formula & symmetry & theory & volume [Å³ per atom] \\
\hline
Cd1 Cu6 In1 & P-6m2, #187 & optB86b-vdW & 13.9 \\